## Ga₂NP in No. 164
rVV10 results
lattice constant a: 3.265 Å
lattice constant c: 15.80 Å
density: 4.199 g/cm³
mean distance to the nearest neighbour: 2.160 Å
shortest distance from N to its first shell of neighbours: 1.885 Å
longest distance from N to its first shell of neighbours: 1.885 Å

## FeHfNb₂O₈ in No. 3
PBE+U results
lattice constant a: 4.855 Å
lattice constant b: 5.809 Å
lattice constant c: 5.171 Å
β of the conventional cell: 90.60 °

## Tb₃MnB₇ in No. 63
DFT (PBE) results
lattice constant a: 3.449 Å
lattice constant b: 15.82 Å
lattice constant c: 9.335 Å

## InGaAl4Sb6 in P3m1, +0.8% biaxial strain in the (0001) plane
DFT (PBE) results
lattice constant a: 4.488 Å
lattice constant c: 21.70 Å
density: 4.488 g/cm³
mean distance to the nearest neighbour: 2.708 Å
shortest distance from Sb to its first shell of neighbours: 2.685 Å
longest distance from Sb to its first shell of neighbours: 2.860 Å

## LiAuSb in No. 129
DFT-LDA results
lattice constant a: 4.604 Å
lattice constant c: 5.982 Å
density: 8.530 g/cm³
mean distance to the nearest neighbour: 2.742 Å

## Li₄CaMgSi₂ in No. 160, ε_biax = -2% in the (0001) plane
DFT (PBEsol) results
lattice constant a: 4.399 Å
lattice constant c: 25.93 Å
density: 1.701 g/cm³
mean distance to the nearest neighbour: 2.616 Å
shortest distance from Ca to its first shell of neighbours: 2.852 Å
longest distance from Ca to its first shell of neighbours: 3.353 Å

## Lu2NiVO6 in P21/c
PBE+U results
lattice constant a: 5.215 Å
lattice constant b: 5.585 Å
lattice constant c: 9.021 Å
β of the conventional cell: 123.7 °

## ordered Sc₀.₅In₀.₅N in No. 115
DFT (PBE) results
lattice constant a: 3.534 Å
lattice constant c: 4.908 Å
density: 5.087 g/cm³
mean distance to the nearest neighbour: 2.131 Å

## Pb₂AlNbO₆ in No. 123
DFT-LDA results
lattice constant a: 3.915 Å
lattice constant c: 7.736 Å
density: 8.828 g/cm³
mean distance to the nearest neighbour: 2.065 Å
shortest distance from Al to its first shell of neighbours: 1.900 Å
longest distance from Al to its first shell of neighbours: 1.957 Å

## 8H-SiC in No. 186, -1% [11̄00] uniaxial strain
DFT (PBE) results
lattice constant a: 3.074 Å
lattice constant c: 20.26 Å
density: 3.194 g/cm³
mean distance to the nearest neighbour: 1.885 Å
shortest distance from C to its first shell of neighbours: 1.884 Å
longest distance from C to its first shell of neighbours: 1.902 Å
measured: unstrained SiC (2H wurtzite, P63mc): density = 3.2 g/cm³ (single crystal, X-ray density, X-ray diffraction); unstrained SiC (8H, P63mc): a = 3.079, c = 20.147 Å (300 K)

## Mo6InS8 in R-3, -2.25% biaxial strain in the (0001) plane
DFT (PBEsol) results
lattice constant a: 9.000 Å
lattice constant c: 11.32 Å
density: 5.940 g/cm³
mean distance to the nearest neighbour: 2.410 Å
shortest distance from In to its first shell of neighbours: 2.718 Å
longest distance from In to its first shell of neighbours: 2.718 Å
measured: unstrained Mo6InS8 (rhombohedral, R-3): a = 9.46, c = 10.68 Å (hexagonal axes)

## TiOF₂ in No. 123
DFT-LDA results
lattice constant a: 3.856 Å
lattice constant c: 3.645 Å
density: 3.121 g/cm³
mean distance to the nearest neighbour: 1.875 Å
measured: TiOF2 (cubic, Pm-3m): density = 3.09 g/cm³ (X-ray diffraction)

## Mn4Ni3Pd in Im-3m, +1% biaxial strain in the (111) plane
DFT-LDA results
lattice constant a: 5.746 Å
density: 8.794 g/cm³
mean distance to the nearest neighbour: 2.463 Å
shortest distance from Ni to its first shell of neighbours: 2.463 Å
longest distance from Ni to its first shell of neighbours: 2.496 Å
strain normal to the (111) plane: -0.495 %

## InGa₄AlP₆ in No. 146, ε_biax = -2% in the (0001) plane
DFT (PBEsol) results
lattice constant a: 6.598 Å
lattice constant c: 19.40 Å
density: 4.130 g/cm³
mean distance to the nearest neighbour: 2.341 Å
shortest distance from Ga to its first shell of neighbours: 2.315 Å
longest distance from Ga to its first shell of neighbours: 2.382 Å

## AlGaB₂N₄ in No. 38
DFT (PBEsol) results
lattice constant a: 2.805 Å
lattice constant b: 5.604 Å
lattice constant c: 8.353 Å
density: 4.409 g/cm³
mean distance to the nearest neighbour: 1.692 Å
shortest distance from Al to its first shell of neighbours: 1.851 Å

## Zr4Cu4HgGe in Cmmm
DFT (PBEsol) results
lattice constant a: 4.144 Å
lattice constant b: 13.11 Å
lattice constant c: 6.153 Å
density: 8.867 g/cm³
mean distance to the nearest neighbour: 2.605 Å
shortest distance from Zr to its first shell of neighbours: 2.752 Å